Computed values

OFR2 gives HfMnPdRh (#216) a formation energy of -0.56 eV/atom.
r2SCAN+SOC gives LuYRu₂Si₂ (#99) a formation energy of -0.89 eV/atom.
PET-MAD-S 1.6 (machine-learned potential) predicts that Rb₂Li₄PSb (#25) has a formation energy of -0.65 eV/atom.
HSE predicts that Sr₂CoAuP₂ (#187) (remark: doubtful) has a formation energy of -0.80 eV/atom.
PET-OMat-S (machine-learned potential) gives Sr₄MgTe₅ (#139) a formation energy of -1.51 eV/atom.
SCAN gives Ti2NiAu (P4mm) (remark: doubtful: it includes the strain energy of another functional's geometry) a formation energy of -0.47 eV/atom.
GGA-PBEsol gives TaZr₄TiN₆ (#99) a formation energy of -1.76 eV/atom.
r²SCAN gives Zr3Pt2NiGa3 (P-62m) a formation energy of -0.95 eV/atom.
rev-vdW-DF2 gives MoPt₂Se₄Te₂ (#12) (remark: doubtful: it includes the strain energy of another functional's geometry) a formation energy of -0.20 eV/atom.
GGA-PBEsol gives Sr4GeSe5 (I4) a formation energy of -1.68 eV/atom.
PET-OMat-S (machine-learned potential) gives Cu₂GeTe₃ (#44) a formation energy of -0.10 eV/atom. When Cu2GeTe3 (phase not stated) is measured, the formation enthalpy is -92 kJ/mol (298 K, EMF).
PET-MAD-S 1.6+D3(BJ) (machine-learned potential) predicts that KH₄WNS₄ (#82) has a formation energy of -0.68 eV/atom.
HSE gives CdZn4Se2Te3 (R3m) a formation energy of -0.69 eV/atom.
optB88-vdW gives Sr₂AgIn₃ (#8) (remark: doubtful: it includes the strain energy of another functional's geometry) a formation energy of -0.52 eV/atom.
PET-MAD-S 1.6 (machine-learned potential) gives Ti4Si3Ge (C2/m) a formation energy of -0.52 eV/atom.
PET-MAD-S 1.6 (machine-learned potential) gives CsLi2BiBr6 (R-3) a formation energy of -1.58 eV/atom.